{"formula": "Bi6SeS5Te3", "sg": "Cm, no. 8", "xc": "vdW-DF2", "remark": "doubtful: it includes the strain energy of another functional's geometry", "mixing energy relative to Bi2Se2Te and Bi2S2Te in the R3m structure [meV per atom]": -2.269}
{"formula": "Bi6Se4S2Te3", "sg": "Cm, no. 8", "xc": "HSE06+D3", "mixing energy relative to Bi2Se2Te and Bi2S2Te in the R3m structure [meV per atom]": 3.736}